Calculated properties

δ-lithium aluminum oxide(110) surface, 8.2 Å thin film
functional: DFT-PBEsol
VBM depth below vacuum: 5.82 eV